First-principles data

Formula & Space group & System & Theory & Remark & Result \\
\hline
amorphous silicon nitride with excess silicon and 13 at.% incorporated H (SiN:H, simulated as Si$_{52}$N$_{56}$H$_{16}$) & - & reaction Si-N + H2 → Si-H + H-N of one molecule with one Si-N bond, for one representative 1.75 Å Si–N bond, attacked Si coordinated by 4 N, leaving N by 3 Si, at 125° and 127° to the breaking bond & r2SCAN+rVV10 & this method missed its lab check on reaction energies; the glass is a bond-switching model & Gibbs free energy of reaction at 25 °C with each gas at 1 bar 1.68 eV; Gibbs free energy of reaction at 400 °C with each gas at 1 bar 2.17 eV; Gibbs free energy of reaction at 900 °C with each gas at 1 bar 2.83 eV \\
monoclinic IGZO & P2/m & selenium-for-oxygen substitution (SeO), Ga and Zn ordered in rows, charge +3, spin 1/2, on the O site with 1 Ga and 3 In at a mean 2.15 Å, about C1 symmetry, nucleus: Zn with 4 O at 1.94 to 2.15 Å, 2.92 Å from the atom with the most spin & PBEsol on HSE06 geometries & this charge is never the stable one & zinc-67 nuclear quadrupole coupling constant (NQCC) 33.4 MHz; N↑ − N↓ in the atom's Voronoi cell 0.003 electrons \\
the gas-phase ion-pair formation e⁻ + TiCl3(OH) → TiCl3⁺ + OH⁻ + e⁻ & - & - & CCSD(T)//ωB97X-D3(BJ) & not checked against measurements; some of this molecule's thresholds have a large triples correction & thermochemical threshold at 0 K 11.62 eV \\
amorphous In-Ga-Zn oxide (In:Ga:Zn = 4:2:3) & - & O atom (bonded to 1 In, 1 Ga and 1 Zn; 2.71 Å from the defect) at an O vacancy holding two H (charge 0; as two H on metals; the missing O was bonded to 3 In and 1 Zn; nearest metals Zn at 2.1 Å, In at 2.2 Å, In at 2.3 Å, In at 2.5 Å and Zn at 3.1 Å) & r²SCAN & such values missed their lab check; a learned potential made the glass; the sign means little, as η is near 1 & ¹⁷O quadrupolar coupling constant C_Q -4.75 MHz; quadrupolar asymmetry 0.97 \\